Task: estimate the DFT (r2SCAN) result for orthorhombic Ni3Ge2 (nickel germanide) in Pmma, #51.
Answer: smallest zone-centre mode Grüneisen parameter γi (ω > 50 cm⁻¹) 0.71, mode Grüneisen parameter γi for the highest zone-centre optical mode 1.95, pressure coefficient of the highest zone-center phonon frequency 3.70 cm⁻¹ per GPa, highest Γ-point phonon frequency without LO–TO splitting 331 cm^-1, pressure coefficient of the highest-frequency Raman mode 2.90 cm⁻¹ per GPa and bulk modulus from hydrostatic compression 174 GPa

Task: estimate the DFT (r2SCAN) result for orthorhombic TiRhPt6BeSi in Imm2, #44.
Answer: smallest zone-centre mode Grüneisen parameter γi (ω > 50 cm⁻¹) 1.67, mode Grüneisen parameter γi for the highest zone-centre optical mode 2.06, pressure coefficient of the highest zone-center phonon frequency 4.07 cm⁻¹ per GPa, highest Γ-point phonon frequency without LO–TO splitting 460 cm^-1, pressure coefficient of the highest-frequency Raman mode 4.07 cm⁻¹ per GPa and bulk modulus from hydrostatic compression 233 GPa

Task: estimate the r²SCAN+rVV10 result for rhombohedral La2Ge2Te in R-3m, #166.
Answer: smallest zone-centre mode Grüneisen parameter γi (ω > 50 cm⁻¹) 0.19, mode Grüneisen parameter γi for the highest zone-centre optical mode 1.54, pressure coefficient of the highest-frequency Raman mode 8.05 cm⁻¹ per GPa, pressure coefficient of the highest zone-center phonon frequency 4.01 cm⁻¹ per GPa, highest Γ-point phonon frequency without LO–TO splitting 165 cm^-1 and bulk modulus from hydrostatic compression 63 GPa

Task: estimate the DFT (r2SCAN) result for cubic NiGaGe (nickel gallium germanide) in F-43m, #216.
Answer: smallest zone-centre mode Grüneisen parameter γi (ω > 50 cm⁻¹) 2.20, mode Grüneisen parameter γi for the highest zone-centre optical mode 2.30, pressure coefficient of the highest zone-center phonon frequency 4.34 cm⁻¹ per GPa, highest Γ-point phonon frequency without LO–TO splitting 224 cm^-1, pressure coefficient of the highest-frequency Raman mode 4.34 cm⁻¹ per GPa and bulk modulus from hydrostatic compression 118 GPa